DFT-LDA run on Al3BN2P2 (space group P3m1), neutral H interstitial, 32-atom cell, from the pure elements (remark: doubtful: it includes the strain energy of another functional's geometry) finished: defect formation energy = 0.28 eV
PET-OMat-S (machine-learned potential) run on Sc2Fe2CSn2 (space group C2/m) finished: modulus of rigidity (Hill average) = 41.35 GPa, polycrystalline Young's modulus (Hill) = 107.7 GPa, Hill-averaged Poisson ratio = 0.302, longitudinal sound velocity vl (polycrystalline) = 4.794 km/s, aggregate shear-wave velocity VS = 2.553 km/s, Debye temperature (elastic) = 331.1 K